- Sn2SiGeO8 (Pmmm, no. 47): GGA-PBEsol effective mass of electrons 0.23 m0
- MoSeTe, 2D slab, ε_biax = +2.4% in plane: GGA-PBE effective mass of electrons 0.51 m0
- vacancy-ordered double perovskite Rb2SnCl6 (Fm-3m), +1.5% uniaxial strain along [110]: r²SCAN effective mass of electrons 0.53 m0
- Li2TaOF5 (P3_1, no. 144): GGA-PBE (remark: doubtful) effective mass of electrons 7.75 m0
- Ge2As2Te5 (P-3m1): LDA effective mass of electrons 0.08 m0
- Mg3Al2O6 (R3m, no. 160), ε_biax = -0.8% in the (0001) plane: GGA-PBEsol effective mass of electrons 0.35 m0
- ZrSiO4 (F-43m), on the lattice of GeSiO4: GGA-PBE effective mass of electrons 0.67 m0
- WMo2S4Se2 (P3m1, no. 156): GGA-PBE effective mass of electrons 0.63 m0
- Al2Ge2O5 (P-3m1, no. 164), with the lattice vectors of Sc2Ge2O5: rev-vdW-DF2 effective mass of electrons 0.26 m0
- ScAl3N4 (Cm, no. 8), ε_biax = -1% in the (100) plane: GGA-PBE effective mass of electrons 0.33 m0
- BSnN2Cl (I-4m2): r²SCAN effective mass of electrons 0.27 m0
- In5AlP6 (P3m1, no. 156): PBE+D3(BJ) effective mass of electrons 0.07 m0
- NiBr2 (R-3m, no. 166): WC (remark: doubtful) effective mass of electrons 0.84 m0
- InGaAl2AsP2Sb (Pm), +1.5% shear strain between [001] and [010]: WC (remark: doubtful: the gap is so narrow that the bands may be inverted) effective mass of electrons 0.12 m0
- ScGaSi2O7 (C2, no. 5), with the lattice vectors of ScInSi2O7: GGA-PBEsol effective mass of electrons 0.56 m0
- In2GaSe3 (C2/m, no. 12): PBEsol+D3 effective mass of electrons 0.18 m0
- Ga3AlO6 (Cm, no. 8), ε_biax = -0.5% in the (100) plane: PBE+SOC effective mass of electrons 0.26 m0
- Hf2TiO6 (Immm): GGA-PBE (remark: doubtful) effective mass of electrons 2.67 m0
- alpha-quartz-type GaAsO4, -0.8% [11-20] uniaxial strain: GGA-PBEsol effective mass of electrons 0.42 m0
- NaHTeO4 (P2_1/c, no. 14): r²SCAN effective mass of electrons 0.56 m0
- spinel CoRh2O4: GGA-PBEsol (remark: doubtful: the gap is so narrow that the bands may be inverted) effective mass of electrons 0.37 m0
- 2H-AlN, -3% [11-20] uniaxial strain: r²SCAN effective mass of electrons 0.31 m0
- GaAlS3 (Cc, no. 9), ε_biax = +1.5% in the (001) plane: r²SCAN effective mass of electrons 0.39 m0
- HfZrTi2O8 (Pm, no. 6), +1% [001] uniaxial strain: GGA-PBEsol effective mass of electrons 0.99 m0
- Zn2Sn3O8 (P6_3mc, no. 186), ε_biax = -1% in the (0001) plane: GGA-PBEsol effective mass of electrons 0.22 m0
- Cd4SeTe3 (Pmm2, no. 25), ε_biax = -1.5% in the (100) plane: r²SCAN effective mass of electrons 0.09 m0
- SiO2 (Ima2, no. 46), ε_biax = +2% in the (001) plane: GGA-PBEsol effective mass of electrons 0.61 m0 [experiment: SiO2 (amorphous): electron mass = 0.5 m_e (film, tunnelling effective mass, thermally grown thin oxide, Fowler-Nordheim tunnelling)]
- Cd4Te3S (Cm, no. 8): AM05 effective mass of electrons 0.06 m0
- SiCO4 (C222_1, no. 20): PBE+D3 effective mass of electrons 0.57 m0
- Nb2O5 (Pmmn, no. 59), ε_biax = +0.75% in the (010) plane: LDA effective mass of electrons 0.56 m0 [experiment: unstrained Nb2O5 (phase not stated): electron mass = 3 m_e (density-of-states)]
- ZrTiO4 (P2_1, no. 4), +1.5% [010] uniaxial strain: LDA (remark: doubtful) effective mass of electrons 1.77 m0
- Ga6PN5 (P31m, no. 157): GGA-PBE effective mass of electrons 0.15 m0